transition-state theory on RPBE//r2SCAN+rVV10 predicts that the ligand transfer O* + SOBr2 → O-SOBr* + Br*, which hands Br to a top In atom (originally bonded to 5 O) on bare (111) facet of bixbyite-structured In2O3 (1.78 nm² slab cell) (remark: not checked against measurements; the barrier may be largely the molecule's release from another site) has a log10 of the rate of passing over the activation barrier in s⁻¹ per available site, gas reactant at 1 Torr, 150 °C of -6.4, a log10 of the rate of passing over the activation barrier in s⁻¹ per available site, gas reactant at 1 Torr, 250 °C of -5.2 and a log10 of the rate of passing over the activation barrier in s⁻¹ per available site, gas reactant at 1 Torr, 350 °C of -4.3.

transition-state theory on HSE06-D3(BJ)//r2SCAN+rVV10 with a CCSD(T) cluster correction gives the etch step (*N)2(*NH)SiH + HF(g) → (*N)2SiHF···*NH2 (HF adding across the Si-N back bond (to *NH)) on β-Si3N4 (0001) slab, Si-H coverage 6.0 nm⁻² and NH coverage 6.0 nm⁻² (A_cell = 1.50 nm²) (remark: r2SCAN+rVV10 missed its lab check on barriers) a log₁₀[r(1 Torr, 25 °C)/s⁻¹] for reaction from the gas phase (r per free site) of -12.9, a log₁₀[r(1 Torr, 250 °C)/s⁻¹] for reaction from the gas phase (r per free site) of -6.4, a log₁₀[r(1 Torr, 600 °C)/s⁻¹] for reaction from the gas phase (r per free site) of -2.9, a log10(k/s⁻¹) for barrier crossing from the adsorbed state at 25 °C of -9.6, a log10(k/s⁻¹) for barrier crossing from the adsorbed state at 250 °C of -0.3 and a log10(k/s⁻¹) for barrier crossing from the adsorbed state at 600 °C of 4.6.

transition-state theory on HSE06-D3(BJ)//r2SCAN+rVV10 with a ωB97M-V cluster correction gives the reaction H(g) + F* → HF(g) (abstraction by a radical) at a surface Si atom on Si(111) surface covered with adsorbed fluorine (in-plane supercell area 1.15 nm²) (remark: r2SCAN+rVV10 missed its lab check on barriers) a log10 of the gas-surface reaction rate in s⁻¹ per free site at a reactant gas pressure of 1 Torr and 400 °C of -1.2, a log10 of the gas-surface reaction rate in s⁻¹ per free site at a reactant gas pressure of 1 Torr and 600 °C of 0.7, a log10 of the gas-surface reaction rate in s⁻¹ per free site at a reactant gas pressure of 1 Torr and 800 °C of 2.0 and a log10 of the gas-surface reaction rate in s⁻¹ per free site at a reactant gas pressure of 1 Torr and 1000 °C of 2.8.

transition-state theory on ωB97M-V//r2SCAN+rVV10 gives the ligand transfer O* + SOF2 → O-SOF* + F*, which hands F to a top Mo atom (originally bonded to 6 O) on bare α-MoO3(010) (1.29 nm² cell) (remark: not checked against measurements; the slab may be too thin) a log10 of the rate of passing over the activation barrier in s⁻¹ per available site, gas reactant at 1 Torr, 150 °C of -20.8, a log10 of the rate of passing over the activation barrier in s⁻¹ per available site, gas reactant at 1 Torr, 250 °C of -16.6, a log10 of the rate of passing over the activation barrier in s⁻¹ per available site, gas reactant at 1 Torr, 350 °C of -13.7, a log10(k/s⁻¹) from the adsorbed state at 150 °C of -12.1, a log10(k/s⁻¹) from the adsorbed state at 250 °C of -7.5 and a log10(k/s⁻¹) from the adsorbed state at 350 °C of -4.4.

transition-state theory on rev-vdW-DF2//r2SCAN+rVV10 predicts that the etch step (*O)Si(OH)3 + H2O(g) → *OH + Si(OH)4(g) (H2O breaking the last Si-O back bond; once the site has reacted with 2 H2O) on amorphous SiO2 with a surface concentration of 1.4 free –OH sites/nm² (scission of the 1.63 Å bond at the Si with starting Si-O bonds of 1.61, 1.63, 1.63 and 1.63 Å, in-plane cell area 1.45 nm²) (remark: r2SCAN+rVV10 missed its lab check on barriers; one patch of a glass that a learned potential made; one site of one small amorphous model; the products lie above the transition state; the reference surface relaxed to a lower form; the surface is metastable, as it has a lower form) has a log₁₀[r(1 Torr, 25 °C)/s⁻¹] for reaction from the gas phase (r per free site) of -12.6, a log₁₀[r(1 Torr, 250 °C)/s⁻¹] for reaction from the gas phase (r per free site) of -6.6, a log₁₀[r(1 Torr, 600 °C)/s⁻¹] for reaction from the gas phase (r per free site) of -3.3, a log10(k/s⁻¹) for barrier crossing from the adsorbed state at 25 °C of -12.6, a log10(k/s⁻¹) for barrier crossing from the adsorbed state at 250 °C of -2.1 and a log10(k/s⁻¹) for barrier crossing from the adsorbed state at 600 °C of 3.4.

transition-state theory on RPBE//r2SCAN+rVV10 predicts that the etch step (*Ge)2(*GeH)SiH + HCl(g) → (*Ge)(*GeH)SiHCl + *GeH (HCl breaking the Si-Ge back bond) on H-terminated Si0.5Ge0.5(100)-(2×1) with one H per dimer atom (Si site with initial bond lengths Si-H 1.49 Å and Si-Ge 2.38, 2.39, 2.45 Å, breaking the 2.38 Å bond, 1.22 nm² cell) (remark: r2SCAN+rVV10 missed its lab check on barriers; a lower path may exist; one random arrangement of the alloy) has a log₁₀[r(1 Torr, 25 °C)/s⁻¹] for reaction from the gas phase (r per free site) of -25.7, a log₁₀[r(1 Torr, 250 °C)/s⁻¹] for reaction from the gas phase (r per free site) of -13.2 and a log₁₀[r(1 Torr, 600 °C)/s⁻¹] for reaction from the gas phase (r per free site) of -6.5.

transition-state theory on RPBE//r2SCAN+rVV10 gives the etch step COF2(g) → COF (on 1 Al and 1 O) + F (on 1 Al), with the surface's Al-Al, Al-O and Al-O parted (COF2 breaking its C-F bond) on clean alpha-Al2O3 (0001) (A_cell = 1.37 nm²) (remark: not checked against measurements; a higher saddle may lie on the way; a lower path may exist) a log₁₀[r(1 Torr, 250 °C)/s⁻¹] for reaction from the gas phase (r per free site) of -2.2, a log₁₀[r(1 Torr, 600 °C)/s⁻¹] for reaction from the gas phase (r per free site) of -0.7, a log10(k/s⁻¹) for barrier crossing from the adsorbed state at 25 °C of 2.4, a log10(k/s⁻¹) for barrier crossing from the adsorbed state at 250 °C of 6.6 and a log10(k/s⁻¹) for barrier crossing from the adsorbed state at 600 °C of 8.9.

transition-state theory on rev-vdW-DF2//r2SCAN+rVV10 predicts that the reaction Zn(C2H5)2(g) + H* → ZnC2H5* + C2H6(g) (exchange with a surface group; the molecule's C atom bonds to the surface group's H atom, and the rest of the molecule stays on the surface) at a surface P atom on H-terminated GaP(001)-(2×2) (each dimer capped by a single H, 1.18 nm² supercell) (remark: not checked against measurements) has a log10 of the pseudo-first-order rate constant (s⁻¹) for reaction of a free site with the gas at 1 Torr and 400 °C of -0.2, a log10 of the pseudo-first-order rate constant (s⁻¹) for reaction of a free site with the gas at 1 Torr and 550 °C of 0.2, a log10 of the pseudo-first-order rate constant (s⁻¹) for reaction of a free site with the gas at 1 Torr and 700 °C of 0.6, a log10(k/s⁻¹) from the adsorbed state at 400 °C of 7.3, a log10(k/s⁻¹) from the adsorbed state at 550 °C of 8.4 and a log10(k/s⁻¹) from the adsorbed state at 700 °C of 9.1.

transition-state theory on HSE06-D3(BJ)//r2SCAN+rVV10 gives the ligand transfer F* + B(CH3)3 → CH3* + BF(CH3)2, which hands CH3 to a top Zr atom (originally bonded to 5 F and 3 O) on m-ZrO2(-111) fluorinated to 18.0 F per nm² (1.33 nm² slab cell) (remark: r2SCAN+rVV10 missed its lab check on barriers; the starting site has a lower form; the surface is metastable, as it has a lower form) a log10 of the rate of passing over the activation barrier in s⁻¹ per available site, gas reactant at 1 Torr, 150 °C of -11.6, a log10 of the rate of passing over the activation barrier in s⁻¹ per available site, gas reactant at 1 Torr, 250 °C of -9.5, a log10 of the rate of passing over the activation barrier in s⁻¹ per available site, gas reactant at 1 Torr, 350 °C of -8.0, a log10(k/s⁻¹) from the adsorbed state at 150 °C of -5.3, a log10(k/s⁻¹) from the adsorbed state at 250 °C of -2.4 and a log10(k/s⁻¹) from the adsorbed state at 350 °C of -0.4.

transition-state theory on rev-vdW-DF2//r2SCAN+rVV10 gives the reaction O-Ta(NMe2)4* + H2O → O-Ta(NMe2)3(OH)* + HNMe2 (co-reactant's ligand exchange; following O-H* + Ta(NMe2)5 → O-Ta(NMe2)4* + HNMe2; the grafted Ta is bonded to one O and one OH of the surface) on amorphous Ta2O5 with 4.7×10¹⁴ OH/cm² (in-plane supercell area 1.27 nm²) (remark: r2SCAN+rVV10 missed its lab check on barriers; a barrierless path may exist; one patch of a glass that a learned potential made; the products lie above the transition state) a log10 of the gas-surface reaction rate in s⁻¹ per free site at a reactant gas pressure of 1 Torr and 100 °C of 2.4, a log10 of the gas-surface reaction rate in s⁻¹ per free site at a reactant gas pressure of 1 Torr and 200 °C of 2.2, a log10 of the gas-surface reaction rate in s⁻¹ per free site at a reactant gas pressure of 1 Torr and 300 °C of 2.1 and a log10 of the gas-surface reaction rate in s⁻¹ per free site at a reactant gas pressure of 1 Torr and 400 °C of 2.1.

transition-state theory on RPBE//r2SCAN+rVV10 predicts that the reaction PH3(g) → PH2* + H* (dissociative adsorption; PH2 goes to the Al atom and H to the N atom) at two bonded surface atoms (bare Al and bare N) on pristine (10-10) facet of AlN (A_cell = 1.23 nm²) (remark: r2SCAN+rVV10 missed its lab check on barriers) has a log10 of the pseudo-first-order rate constant (s⁻¹) for reaction of a free site with the gas at 1 Torr and 1100 °C of 1.8, a log10 of the pseudo-first-order rate constant (s⁻¹) for reaction of a free site with the gas at 1 Torr and 1350 °C of 2.0, a log10 of the pseudo-first-order rate constant (s⁻¹) for reaction of a free site with the gas at 1 Torr and 1600 °C of 2.2, a log10(k/s⁻¹) from the adsorbed state at 1100 °C of 10.3, a log10(k/s⁻¹) from the adsorbed state at 1350 °C of 10.7 and a log10(k/s⁻¹) from the adsorbed state at 1600 °C of 11.1.

transition-state theory on HSE06-D3(BJ)//r2SCAN+rVV10 gives the ligand transfer Cl* + HCOOH → HCOO* + HCl, which hands HCOO to a top La atom (originally bonded to 8 Cl) on LaCl3 (10-10) (1.96 nm² slab cell) (remark: r2SCAN+rVV10 missed its lab check on barriers) a log10 of the rate of passing over the activation barrier in s⁻¹ per available site, gas reactant at 1 Torr, 250 °C of -1.4, a log10 of the rate of passing over the activation barrier in s⁻¹ per available site, gas reactant at 1 Torr, 350 °C of -1.0, a log10(k/s⁻¹) from the adsorbed state at 150 °C of -2.7, a log10(k/s⁻¹) from the adsorbed state at 250 °C of 0.2 and a log10(k/s⁻¹) from the adsorbed state at 350 °C of 2.2.

transition-state theory on r2SCAN+rVV10 gives the reaction O-H* + GaMe3 → O-GaMe2* + CH4 (first ligand exchange) on hydroxylated (001) surface of anatase TiO2, bearing 4.7 terminal OH groups per square nanometre (in-plane supercell area 1.28 nm²) (remark: this method missed its lab check on barriers) a log10 of the gas-surface reaction rate in s⁻¹ per free site at a reactant gas pressure of 1 Torr and 200 °C of 4.3, a log10 of the gas-surface reaction rate in s⁻¹ per free site at a reactant gas pressure of 1 Torr and 300 °C of 3.4, a log10 of the gas-surface reaction rate in s⁻¹ per free site at a reactant gas pressure of 1 Torr and 400 °C of 2.8, a log10(k/s⁻¹) from the adsorbed state at 100 °C of 7.2, a log10(k/s⁻¹) from the adsorbed state at 200 °C of 8.3 and a log10(k/s⁻¹) from the adsorbed state at 300 °C of 9.0.

transition-state theory on RPBE//r2SCAN+rVV10 gives the etch step (*Ge)(*GeF)GeF2 + HF(g) → (*GeF)GeF3 + *GeH (HF breaking the Ge-Ge back bond; once the site has reacted with 1 F2) on slab of Ge(110) whose top-layer atoms are each capped with one F (A_cell = 1.36 nm²) (remark: r2SCAN+rVV10 missed its lab check on barriers) a log₁₀[r(1 Torr, 25 °C)/s⁻¹] for reaction from the gas phase (r per free site) of -14.6, a log₁₀[r(1 Torr, 250 °C)/s⁻¹] for reaction from the gas phase (r per free site) of -7.4 and a log₁₀[r(1 Torr, 600 °C)/s⁻¹] for reaction from the gas phase (r per free site) of -3.4.

transition-state theory on HSE06-D3(BJ)//r2SCAN+rVV10 gives the reaction PH3(g) + CH3* → PH2* + CH4(g) (exchange with a surface group; the molecule's H atom bonds to the surface group's C atom, and the rest of the molecule stays on the surface) at a surface Ga atom on otherwise bare GaSb(110) (neighbouring Sb site occupied by H, cell area 1.58 nm²) (remark: not checked against measurements) a log10 of the gas-surface reaction rate in s⁻¹ per free site at a reactant gas pressure of 1 Torr and 400 °C of -0.6, a log10 of the gas-surface reaction rate in s⁻¹ per free site at a reactant gas pressure of 1 Torr and 550 °C of -0.1, a log10 of the gas-surface reaction rate in s⁻¹ per free site at a reactant gas pressure of 1 Torr and 700 °C of 0.2, a log10(k/s⁻¹) from the adsorbed state at 400 °C of 2.6, a log10(k/s⁻¹) from the adsorbed state at 550 °C of 4.3 and a log10(k/s⁻¹) from the adsorbed state at 700 °C of 5.4.

transition-state theory on RPBE//r2SCAN+rVV10 predicts that the etch step (*O)Si(OH)3 + H2O(g) → *OH + Si(OH)4(g) (H2O breaking the last Si-O back bond; once the site has reacted with 2 H2O) on a-Si2N2O slab carrying 1.7 NH2, 3.4 OH and 3.4 NH per nm² of surface (scission of the 1.68 Å bond at the Si with starting Si-O bonds of 1.62, 1.63, 1.63 and 1.68 Å, in-plane cell area 1.18 nm²) (remark: r2SCAN+rVV10 missed its lab check on barriers; a higher saddle may lie on the way; its edge-sharing tetrahedra may be unusually reactive; one patch of a glass that a learned potential made; one site of one small amorphous model; the surface is metastable, as it has a lower form) has a log₁₀[r(1 Torr, 25 °C)/s⁻¹] for reaction from the gas phase (r per free site) of -18.2, a log₁₀[r(1 Torr, 250 °C)/s⁻¹] for reaction from the gas phase (r per free site) of -9.6 and a log₁₀[r(1 Torr, 600 °C)/s⁻¹] for reaction from the gas phase (r per free site) of -4.9.